[PBE0-D3(BJ)/SMD//B3LYP-D4] acid hydrolysis of the Si–Br bond in SiH2(SiH3)–Br (a cluster model of halogen-etched silicon) by H3O⁺ in aqueous solution, explicit solvation by 3 further H2O, 1 mol dm⁻³ etchant, by an associative mechanism (remark: this method missed its lab check; the change with temperature is unreliable; rough, as its top isn't a saddle; probably too high, as the hydronium must stay beside the bond): log10 k (Eyring, per bond, k in s⁻¹, 80 °C, 1 M etchant) = 3.3, log10 k (Eyring, per bond, k in s⁻¹, 160 °C, 1 M etchant) = 3.3
[PBE0-D3(BJ)/SMD//B3LYP-D4] the aqueous cleavage of the Si-O bond of Si(OH)3-OSiH3 (a cluster model of SiO2) by F⁻, 3 further explicit waters, etchant at 1 mol/L, associative path (remark: this method missed its lab check; the change with temperature is unreliable): log10 k (Eyring, per bond, k in s⁻¹, 80 °C, 1 M etchant) = 2.5
[r²SCAN-D4/SMD//B3LYP-D4] the aqueous cleavage of the Ge-N bond of Ge(OH)3-NH2 (a cluster model of the oxidised surface of a nitride of Ge) by OH⁻, 3 further explicit waters, etchant at 1 mol/L, associative path (remark: this method missed its lab check; the change with temperature is unreliable): log10 k (Eyring, per bond, k in s⁻¹, 80 °C, 1 M etchant) = 8.5
[PBE0-D3(BJ)/SMD//B3LYP-D4] Y–O bond cleavage in YF2(H2O)-OY(OH)2(H2O) (a cluster model of Y2O3) by F⁻ in aqueous solution, 1 M etchant, 3 more waters treated explicitly, bond from the metal to the incoming group forms first (remark: this method missed its lab check; the change with temperature is unreliable; the metal has fewer neighbors than in many solids, so may react far more easily than its film; the metal may hold too few waters; ωB97M-V's barriers on metals are below measured ones; forms with a further bridge, which can be much lower, were left out): log10 k (Eyring, per bond, k in s⁻¹, 80 °C, 1 M etchant) = 7.1
[PBE0-D3(BJ)/SMD//B3LYP-D4] aqueous cleavage of the Zn-O bond of Zn(OH)(H2O)2-OSn(OH)3 (a cluster model of an oxide of In, Ga, Zn or Sn, such as IGZO or ITO) by oxalic acid, 1 M etchant, 3 more waters treated explicitly, bond from the metal to the incoming group forms first (remark: this method missed its lab check; the change with temperature is unreliable; the vibrations don't confirm a saddle; the metal has fewer neighbors than in many solids, so may react far more easily than its film; the metal may hold too few waters; ωB97M-V's barriers on metals are below measured ones; forms with a further bridge, which can be much lower, were left out): log10 k (Eyring, per bond, k in s⁻¹, 80 °C, 1 M etchant) = 7.9
[LC-ωPBE-D3(BJ)/SMD//B3LYP-D4] Ge–Si bond cleavage in GeH(SiH3)F-SiH3 (a cluster model of SiGe) by F⁻ in aqueous solution, explicit solvation by 3 further H2O, 1 mol dm⁻³ etchant, by an associative mechanism (remark: this method missed its lab check; the change with temperature is unreliable; ωB97M-V's barriers for Ge and SiGe are far above those from measured etch rates): log10 k (Eyring, per bond, k in s⁻¹, 80 °C, 1 M etchant) = -12.7
[ωB97M-V/C-PCM//B3LYP-D4] the aqueous cleavage of the Si-O bond of Si(OH)2-O in the ring Si(OH)2O(Si(OH)2O)2 (a cluster model of strained SiO2) by HF2⁻, 3 further explicit waters, etchant at 1 mol/L, associative path (remark: this method missed its lab check; the change with temperature is unreliable): log10 k (Eyring, per bond, k in s⁻¹, 80 °C, 1 M etchant) = 5.6
[ωB97M-V/C-PCM//B3LYP-D4] aqueous-phase scission of the silicon–germanium bond in Si(GeH3)3-GeH3 (a molecular model for SiGe) by the OH⁻ ion, explicit solvation by 3 further H2O, 1 mol dm⁻³ etchant, by an associative mechanism (remark: this method missed its lab check; the change with temperature is unreliable; ωB97M-V's barriers for Ge and SiGe are far above those from measured etch rates): log10 k (Eyring, per bond, k in s⁻¹, 80 °C, 1 M etchant) = 3.0
[ωB97M-V/C-PCM//B3LYP-D4] aqueous MoO2(OH)-OMoO2OH + HF reaction (Mo–O cleavage, MoO3 cluster model), 1 M etchant, 3 more waters treated explicitly, bond from the metal to the incoming group forms first (remark: this method missed its lab check; the change with temperature is unreliable; the metal has fewer neighbors than in many solids, so may react far more easily than its film; the metal may hold too few waters; ωB97M-V's barriers on metals are below measured ones; forms with a further bridge, which can be much lower, were left out): log10 k (Eyring, per bond, k in s⁻¹, 80 °C, 1 M etchant) = 0.6
[ωB97M-V/C-PCM//B3LYP-D4] aqueous Y(OH)2(H2O)-OY(OH)2(H2O) + H3PO4 reaction (Y–O cleavage, Y2O3 cluster model), 1 M etchant, 3 more waters treated explicitly, bond from the metal to the incoming group forms first (remark: this method missed its lab check; the change with temperature is unreliable; the metal has fewer neighbors than in many solids, so may react far more easily than its film; the metal may hold too few waters; ωB97M-V's barriers on metals are below measured ones; forms with a further bridge, which can be much lower, were left out): log10 k (Eyring, per bond, k in s⁻¹, 80 °C, 1 M etchant) = 2.2, log10 k (Eyring, per bond, k in s⁻¹, 160 °C, 1 M etchant) = 4.1
[ωB97M-V/C-PCM//B3LYP-D4] aqueous In(OH)2(H2O)-OIn(OH)2(H2O) + H2SO4 reaction (In–O cleavage, In2O3 cluster model), pathway with the new ligand coordinating to the metal first, 3 additional explicit waters, preformed etchant complex at 1 mol/L (remark: this method missed its lab check; the change with temperature is unreliable; the metal has fewer neighbors than in many solids, so may react far more easily than its film; the metal may hold too few waters; ωB97M-V's barriers on metals are below measured ones; forms with a further bridge, which can be much lower, were left out): per-bond log10 TST rate (rate in s⁻¹) for 1 M preassociated etchant at T = 80 °C = 1.6, per-bond log10 TST rate (rate in s⁻¹) for 1 M preassociated etchant at T = 160 °C = 3.6
[PBE0-D3(BJ)/SMD//B3LYP-D4] the aqueous cleavage of the Si-N bond of Si(NH2)3-NHSi(CH3)3 (a cluster model of SiCN) by water, 3 further explicit waters, in pure water, associative path (remark: this method missed its lab check; the change with temperature is unreliable; ωB97M-V's Si-N barriers are far below those from measured etch rates): log10 of the Eyring rate constant per bond (s⁻¹) in pure water at 80 °C = 0.7, log10 of the Eyring rate constant per bond (s⁻¹) in pure water at 160 °C = 1.3